ScInS3 (P2_1/m, #11), 2D slab, number of layers: 2 by HSE06+D3 => calculated band gap 2.99 eV
Ba6IrPt (R-3, #148) by PBEsol => calculated band gap 0.00 eV
Co2Se2BrCl (P-1, #2) by rVV10 (remark: doubtful: it relaxed to a cell whose proportions differ from the given one's by over 8%) => calculated band gap 0.47 eV
Cd2OTe (110) (I-42d, #122), 4.1 Å thick film by TM => calculated band gap 1.94 eV
Na2BaSrB2O6 (Cm) by B1WC => calculated band gap 5.24 eV
B2 LiTl (110), 16.9 Å thick film by rev-vdW-DF2 => calculated band gap 0.00 eV
Ca2AgN (001) (Cmcm, #63), 9.8 Å thick film by r²SCAN+D3(BJ) => calculated band gap 0.00 eV
ordered Mg0.5Cd0.5Se (010) (Cm, #8), 6.4 Å thick film by LDA => calculated band gap 2.03 eV
RuCo2Ni2Al5 (Cm), (11-20) surface, 8.1 Å film by HISS => calculated band gap 0.00 eV
Bi2STeI2 (Pm, #6) by GW (G0W0 from PBEsol) => calculated band gap 1.90 eV
tetragonal CaWO4 (101), 14.2 Å thick film by PBEsol => calculated band gap 4.18 eV
Ba4Sr3MgSi4 (Pm, #6) by evGW@r²SCAN => calculated band gap 0.31 eV
Ac4Ag4O4SeS3 (I4mm, #107) by HSE06 => calculated band gap 2.16 eV
La4HfAs5 (100) (I4, #79), 9.4 Å thick film by r²SCAN+SOC => calculated band gap 0.00 eV
Tl2MnSnTe4 (I-42m), (100) surface, 12.6 Å film by optB88-vdW (remark: not the ground state) => calculated band gap 0.57 eV
FeNi2 (110) (I4/mmm, #139), 5.2 Å thick film by r²SCAN+rVV10 => calculated band gap 0.00 eV
Hf6Zr2N (111) (Fm-3m, #225), 15.4 Å thick film by PBEsol => calculated band gap 0.00 eV
NdCuAl3 (I4mm, #107) by HSE06 => calculated band gap 0.00 eV
NbCoAl (010) (Pnma, #62), 7.7 Å thick film by r2SCAN => calculated band gap 0.00 eV
Sb4S2SeTe3 (Cm), sheet, 3 layers by r²SCAN+D3(BJ) => calculated band gap 0.00 eV
ordered Si0.5Ge0.5 (P2_1/m, #11) by HSE06 => calculated band gap 0.96 eV; vs measured: Si0.5Ge0.5 (alloy, amorphous): optical gap = 1.45 eV (film, hydrogenated a-Si,Ge:H, about 50 at.% Ge, glow discharge, Tauc plot)
BaPt2Zn2 (I4/mmm), (100) surface, 4.3 Å film by HSE06 => calculated band gap 0.00 eV
Cu3Au-type Pt3In (311), 7.2 Å thick film by PBEsol => calculated band gap 0.00 eV; vs measured: bulk Pt3In (Cu3Au type, Pm-3m): band gap = 0 eV (a metal, no gap)
Cs2UO4 (100) (I4/mmm, #139), 10.9 Å thick film by TASK => calculated band gap 1.30 eV